First-principles data

Crystal & Space group & Case & Method & Remark & Result & measured \\
\hline
HgZn2Se3 & Imm2 & - & RPBE & doubtful: it includes the strain energy of another functional's geometry & formation enthalpy -0.42 eV per atom & - \\
(001) orthorhombic ordered Mg$_{0.8}$Zn$_{0.2}$O surface & Immm, no. 71 & 14.9-Å-thick slab & PBEsol & - & ionization potential (IP) 4.65 eV & - \\
tetragonal cadmium aluminum telluride CdAl$_2$Te$_4$ & I4$_1$/amd, no. 141 & Ga-for-Cd substitution (Ga$_{\mathrm{Cd}}$), 1 out of 4 & PBE & - & substitutional energy 0.59 eV & - \\
rhombohedral ordered Sn$_{0.25}$Si$_{0.25}$Ge$_{0.5}$ & R3m, no. 160 & Al-for-Si substitution (Al$_{\mathrm{Si}}$), 1 out of 7 & LDA & - & substitutional energy -0.16 eV & - \\
MoReS4 & Cm & - & optB86b-vdW & - & density of states within about 0.2 eV of the Fermi energy 0.443 states/eV per atom & - \\
Lu2Pd2Pb & P4/mbm & (100) surface, 11.5 Å film & PBEsol & - & density of states within about 0.2 eV of the Fermi energy 0.507 states/eV per atom & - \\
hexagonal WP (tungsten phosphide) & P-6m2, no. 187 & (11-20) face, 8.0-Å-thick slab & PBEsol & - & density of states within about 0.2 eV of the Fermi energy 0.754 states/eV per atom & - \\
CsRbZrF6 & P-3m1 & - & PBEsol & - & volume per atom 18.3 Å3/atom & - \\
monoclinic ordered Ta$_{0.5}$Nb$_{0.5}$WTe$_4$ & Pm, no. 6 & - & PBE & doubtful: it includes the strain energy of another functional's geometry & formation enthalpy -0.21 eV per atom & - \\
SiGe & P-3m1 & neutral Ge-on-Si antisite (next to 4 Si), under -1.2% of biaxial strain in the (0001) plane, 32-atom cell & HSE06 & - & calculated maximum gap around the Fermi energy 0.717 eV; calculated energy gap between occupied and unoccupied states 0.717 eV & Si0.5Ge0.5 (alloy, amorphous): optical gap 1.43 eV (film, hydrogenated a-Si,Ge:H, about 50 at.% Ge, magnetron sputtered, Tauc plot) \\
(010) orthorhombic Ga$_2$AlPAs$_2$ surface & Imm2, no. 44 & 4.0-Å-thick slab & HSE06@PBE & - & calculated band-gap energy 2.50 eV & - \\
rhombohedral GdGaO$_3$ (gadolinium orthogallate) & R3c, no. 161 & - & MACE-MPA-0+D3(BJ) (machine-learned potential) & - & formation enthalpy -2.89 eV per atom & - \\
MgO & - & (110) film, about 10 Å thick & r2SCAN & - & ionization potential (IP) 4.84 eV & - \\
tetragonal ZrGa$_3$ intermetallic & I4/mmm, no. 139 & (100) face, 9.7-Å-thick slab & LDA & - & density of states within about 0.2 eV of the Fermi energy 0.601 states/eV per atom & - \\
orthorhombic CaC$_2$ (calcium acetylide) & Cmcm, no. 63 & (001) face, 9.5-Å-thick slab & LDA & - & γ$_{surf}$ 1.66 J/m^2 & - \\
MgCd & Pmma & (110) surface, 8.2 Å film & PBE & - & γ$_{surf}$ 0.52 J/m^2 & - \\